[HSE06] Er1 In3 Te6 Y2 (C2/m, no. 12) (remark: 4f levels left out): calculated band gap = 0.22 eV
[HSE06] Cd1 Hg1 O2 (C2/m, no. 12): calculated band gap = 1.93 eV
[HSE06] Cs2 F6 Li1 Tl1 (Fm3̄m, no. 225): calculated band gap = 5.45 eV
[HSE06] Y6C2Te3Se (C2/m): calculated band gap = 0.00 eV
[r2SCAN] Al4 Fe1 Pt2 (R3̄m, no. 166): calculated band gap = 0.00 eV
[r2SCAN] Au2 Mg3 Zn2 (Cmmm, no. 65): calculated band gap = 0.00 eV
[HSE06] tetraarsenic pentasulfide (As₄S₅) (P2₁/m, no. 11): calculated band gap = 2.52 eV
[r2SCAN] Al6 Pd1 Rh5 (Immm, no. 71): calculated band gap = 0.00 eV